K2OsI6 in P4/mnc, No. 128 by r2SCAN+rVV10 -> mean atomic volume 37 Å³/atom
Mn(OH)3 (manganese(III) hydroxide) in Cc, No. 9 by r2SCAN+rVV10 -> maximum local magnetic moment 3.34 Bohr magnetons, volume magnetization μ0M 0.91 T, energy by which FM order is favored over the best competing order 4 meV per magnetic atom
NaNi2S2 in P-3m1 by r²SCAN -> density 4.26 g/cm³, formation energy ΔEcp relative to the most competing phases 32 meV/atom, energy of cohesion 3.93 eV atom⁻¹, D(EF) 0.56 per eV per atom
RbZn3ScS5 in R3m by DD-r2SCANH with spin-orbit coupling -> calculated bandgap energy 3.3 eV